Simulation summary

Q: What does DFT (r2SCAN) give for Ca-doped tetragonal (P42/nmc) HfO₂ with Ca on 6.25% of cation sites and compensating vacancies on 3.12% of O sites (clamped to the polar phase's (001) plane at 0% biaxial strain, in its own lowest orientation, one quasi-random Hf30Ca2O62 cell) (remark: not checked against measurements; the tetragonal cell is distorted, and is tetragonal only on average)?
A: The direction-averaged optical permittivity is 4.59.

Task: estimate the ωB97X-D3(BJ) result for gaseous Pt(MeCp)Me⁻ (doublet, rearranged, anion of: methyl(methylcyclopentadienyl)platinum).
Answer: shortest Pt–C distance 2.068 Å

Task: estimate the DFT (r2SCAN) result for a silicon dangling bond back-bonded to three carbon atoms near the interface of SiO₂ on the polar basal faces of 4H-SiC (model #3) (0.6 Å into the 4H-SiC from interface 1, the Si face, (0001), of 4H-SiC against SiO2, total charge 0, reaction: Si-H → bare Si + H in a nearby bond) (remark: one path at one site in one model; the bonds that change differ from those named; the same calculation in HSE06 missed its lab check).
Answer: forward activation energy 4.27 eV, activation energy for the reverse reaction, Ea,r 0.26 eV and energy of the final state relative to the initial state 4.01 eV

Q: What does rev-vdW-DF2 give for the reaction Ir(EtCp)(cod)* → Ir(cod)* + (EtCp)* on Ir(111) (cod: 1,5-cyclooctadiene) (remark: this method puts whole depositions too far uphill)?
A: The reaction energy relative to isolated adsorbed species, without coadsorbate interactions is -2.85 eV.

Task: estimate the RPBE on rescaled r2SCAN geometries result for Cl at a vacancy trap on the Cu sublattice of CuAl₂ (I4/mcm, no. 140) (Cl next to 4 Al and 2 Cu, one Al atom moved from its own site to a site of Cu, including the vacancy's formation, Cl taken from HCl with release of H2, removed Cu referred to the pure element) (remark: not checked against measurements).
Answer: solution energy without ZPE correction 2.60 eV and heat of solution with the ZPE correction calculated in r2SCAN 2.59 eV

Task: estimate the RPBE + harmonic transition-state theory on rescaled rev-vdW-DF2 geometries and vibrations result for inward diffusion of N at the Al-terminated RuAl(100) surface (1.4 N atoms/nm², from its most stable site on the surface to that up to 2.15 Å deep) (remark: not checked against measurements).
Answer: decadic logarithm of the 200 °C rate coefficient in s⁻¹ -16.9, decadic logarithm of the 300 °C rate coefficient in s⁻¹ -11.7 and decadic logarithm of the 400 °C rate coefficient in s⁻¹ -8.1

Task: estimate the HSE06 (partly with r2SCAN force constants) + T-matrix and Boltzmann transport result for a F-on-N substitution in BN (F4̄3m, no. 216) (charge +1, 1 unpaired electron, no free-carrier scattering) (remark: the same calculation in r2SCAN missed its lab check on dopants that give free carriers; the defect's scattering is probably a little low; leaves out scattering by the defect's spin or reorientation; from a small supercell, whose images affect the defect strongly; rough, as an atom is too loosely held to be harmonic; rough, as its distortion may be an artifact of one k-point).
Answer: defect density threshold for 10% suppression of κph at T = 300 K 3.8e+18 cm^-3 and defect density threshold for 50% suppression of κph at T = 300 K 5e+19 cm^-3

Q: What does PBEsol (partly with r2SCAN force constants) + T-matrix and Boltzmann transport give for oxygen vacancies in α-Ga₂O₃ (R3̄c, no. 167) (neutral, 1e20 defects/cm³) (remark: the same calculation in r2SCAN missed its lab check; the change in the bonds probably reaches beyond the atoms calculated; a lower structure may have been missed; this charge state may not be the stable one)?
A: The average inverse phonon lifetime due to defects at 1.5 THz is 120 ns⁻¹, the average inverse phonon lifetime due to defects at 2 THz is 7.0 ns⁻¹, the average inverse phonon lifetime due to defects at 3 THz is 40 ns⁻¹, the average inverse phonon lifetime due to defects at 4 THz is 56 ns⁻¹, the average inverse phonon lifetime due to defects at 6 THz is 82 ns⁻¹ and the average inverse phonon lifetime due to defects at 8 THz is 96 ns⁻¹.

Q: What does PBE0-D3(BJ)//ωB97X-D3(BJ) give for Cl atom elimination from SnClI₂ upon gas-phase electron capture to leave the SnI₂⁻ anion (remark: not checked against measurements)?
A: The thermodynamic energy threshold E_thr at 0 K is 0.26 eV.

Task: estimate the rev-vdW-DF2 result for an antiparallel bilayer of HfS2 on H-MoTe2 sliding from AbA BaC to AbA CbA stacking (sites lettered from the bottom, anions in capitals, strained to a common lattice) (remark: not checked against measurements).
Answer: a-axis lattice constant 3.568 Å

Q: What does rev-vdW-DF2 give for the band of the bend of NH bonded to two Si (mixed with the antisymmetric Si-N stretch of NH bonded to two Si; the higher in wavenumber of 2 such; 9 modes per cell) on β-Si₃N₄(0001) with surface densities of 6.0 nm⁻² for OH and 6.0 nm⁻² for NH (1.5 nm² cell) (remark: such values missed their lab check in r2SCAN+rVV10)?
A: The intensity-weighted ⟨ν̃_harm⟩ is 1169 cm-1.

Task: estimate the harmonic transition-state theory on rev-vdW-DF2 result for AlH* → Al* + H* on Cu(111) (remark: this method missed its lab check on barriers).
Answer: log10 k_fwd (s⁻¹) at 200 °C 7.4, log10 k_fwd (s⁻¹) at 300 °C 8.4, log10 k_fwd (s⁻¹) at 400 °C 9.1 and base-10 logarithm of the per-site reverse rate constant in s⁻¹ at 300 °C and unit coverages 10.7

Q: What does rev-vdW-DF2 give for the dissociation of adsorbed BH₂ into adsorbed BH and H on W(110)?
A: The B–H distance in the transition state, breaking bond is 1.79 Å, the absolute value of the transition-state imaginary frequency, frozen slab is 684 cm-1, the transition-state net Bader charge of the adsorbate is -0.83 e and the zero-point energy correction to the forward activation energy is -0.07 eV.

Q: What does r2SCAN+rVV10 give for the band of the antisymmetric Si-O stretch of O bonded to two Si (one mode per cell) at the reacting site after the step O-H* + SiH2I2 → O-SiH2I* + HI on SiO₂(101) (α-cristobalite, 4.9 single silanols/nm²) (1.6 nm² cell) (remark: the product may have lower forms)?
A: The mean bond distance of the stretching bonds is 1.611 Å and the axial component of the bond's Cartesian interatomic force constant is 27.9 eV/Å².

Q: What does r2SCAN+rVV10 on rescaled r2SCAN geometries give for an interstitial H atom in TiAl (P4/mmm, no. 123) (under 1 bar of H2, if no compound forms) (remark: not checked against measurements; run without spin, though r2SCAN would give the crystal moments; beyond the dilute limit, so only a formal value)?
A: The log₁₀ ceq (dissolved H atoms per host atom, T = 100 °C) is -1.4.

Task: estimate the DFT (r2SCAN) result for the 99 O atoms in amorphous In-Ga-Zn oxide (In:Ga:Zn = 1:2:1) (defect-free, quenched sample 3) (remark: not checked against measurements; a learned potential made the glass).
Answer: SD over atoms of the O 1s chemical shift (initial state) 0.35 eV, minimum initial-state ΔBE(O 1s) referenced to the average BE -1.09 eV and highest initial-state O 1s binding energy minus the mean for the same atoms 0.86 eV

Q: What does HSE06 on r2SCAN+rVV10 geometries give for Ga₀.₇₅Sc₀.₂₅N in the wurtzite structure with 4.17% of its cations and 4.17% of its nitrogen atoms removed to form compensating vacancies (stress-free, one quasi-random Ga34Sc12N46 cell, lowest unconstrained path found for polarization reversal in 48 formula units) (remark: not checked against measurements)?
A: The transition-state energy for polarization switching, relative to the initial polar state is 91.2 meV per formula unit.

Task: estimate the hybrid DFT (HSE06) result for an interstitial Mo atom in ordered In₀.₁₂₅Al₀.₈₇₅N (Cm, no. 8) (an ordered alloy) (remark: a lower state may be missing; this method missed its lab check on levels).
Answer: zero-phonon line energy E_ZPL for capture of a hole by the defect with charge +1 2.67 eV, dFC (hole capture, initial charge state +1) 0.63 eV, average phonon energy for hole capture in charge state +1 82 meV, lower bound on the Huang–Rhys factor S for hole capture in charge state +1 7.7, classical hole capture barrier (q = +1) 1.65 eV and emission peak energy for radiative hole capture in charge state +1 2.04 eV

Q: What does rev-vdW-DF2 give for solid Ga(CH2tBu)2(acac) (CH2tBu has SMILES CC(C)(C)[CH2-]) (molecular crystal, space group P-1, 2 formula units per primitive cell, hypothetical packing copied from the In analogue)?
A: The d_avg(Ga–O) is 1.985 Å, the d_avg(Ga–C) is 1.990 Å, the shortest intermolecular carbon–hydrogen contact distance is 2.65 Å, the shortest intermolecular hydrogen–hydrogen contact distance is 2.20 Å, the shortest intermolecular oxygen–hydrogen contact distance is 2.69 Å and the shortest intermolecular gallium–oxygen contact distance is 3.41 Å.

Task: estimate the harmonic transition-state theory on optB88-vdW//rev-vdW-DF2 result for *SiF₂N(CH₃)₂ → *SiFN(CH₃)₂ + *F on the Ni/Si-terminated NiSi(111) facet (remark: the same calculation in rev-vdW-DF2 missed its lab check on barriers; no saddle, as the path falls straight to the products).
Answer: log10 k_fwd (s⁻¹) at 200 °C 5.5, log10 k_fwd (s⁻¹) at 300 °C 7.0 and log10 k_fwd (s⁻¹) at 400 °C 8.0

Q: What does HSE06 on r2SCAN geometries give for an O atom (bonded to 1 In and 2 Ga; 3.96 Å from the defect) at interstitial H (charge +1; as a hydroxyl; nearest metals Ga at 2.4 Å, In at 2.6 Å, Ga at 2.9 Å, In at 3.0 Å and In at 3.2 Å) in amorphous In-Ga oxide (In:Ga = 1:1) (remark: such values missed their lab check; a learned potential made the glass)?
A: The ¹⁷O quadrupolar coupling constant C_Q is 5.40 MHz.

Q: What does LC-ωPBE-D3(BJ)/SMD//B3LYP-D4 give for the hydrolysis of Si(OSiH₃)₂(NH₂)-OSiH₃ (a SiON cluster model) at the Si-O bond by liquid water (3 further explicit waters, in pure water, associative path) (remark: this method missed its lab check; the change with temperature is unreliable)?
A: The lg(k/s⁻¹) per bond from Eyring theory in pure H2O at 80 °C is -0.7 and the lg(k/s⁻¹) per bond from Eyring theory in pure H2O at 160 °C is -0.2.

Q: What does ωB97M-V//ωB97X-D3(BJ) give for gaseous Ta(NEt)I3 (name: (ethylimido)triiodotantalum)?
A: The ΔE for cation relaxation from the neutral equilibrium structure is -0.22 eV and the anion energy change on optimisation from the neutral molecule's geometry is -0.37 eV.

Task: estimate the TASK on r2SCAN geometries result for β-Ga₂O₃:S (C2/m) with [S] = 3.2×10²¹ cm⁻³ (5.56% of the O sites) (periodic array of neutral dopants, site beside 3 Ga (1 of them tetrahedral), at the undoped r2SCAN lattice, no spin-orbit coupling) (remark: not checked against measurements; the valence band edge is ill-defined).
Answer: theoretical mean energy of the second-lowest impurity band in the gap (above the valence band edge) 0.66 eV, theoretical bottom of the second-lowest impurity band in the gap (above the valence band edge) 0.53 eV, theoretical top of the second-lowest impurity band in the gap (above the valence band edge) 0.81 eV, filling of the second-lowest impurity band in the gap 100 %, share on S of the second-lowest impurity band in the gap 36 % and share on S's neighbors of the second-lowest impurity band in the gap 7 %